Simulation summary

LiBaAgHfS₄ (#112)
functional: DFT-PBEsol
calculated energy band gap: 1.61 eV

V₃C₂ (#63)
functional: DFT (LDA)
calculated energy band gap: 0.00 eV

ZnGa₂S₂TeSe (#1), uniaxial strain ∥ [001]: +1.6%, transverse dimensions constant
functional: DFT-HSE06
calculated energy band gap: 2.49 eV

Cm3CdO4 (R-3m)
functional: DFT-r2SCAN
remark: doubtful
calculated energy band gap: 0.00 eV

C2H8BrNOGe (P-1), at 4.5 GPa
functional: HSE06+D3
calculated energy band gap: 4.88 eV

platinum tetrafluoride (#109), +1.5% uniaxial deformation along [110]
functional: DFT-r2SCAN
calculated energy band gap: 1.77 eV

Sr₂ScNbO₆ (#87)
functional: HSEsol
calculated energy band gap: 4.49 eV

RbLiAg₂Se₂ (#12)
functional: DFT-PBEsol
calculated energy band gap: 1.88 eV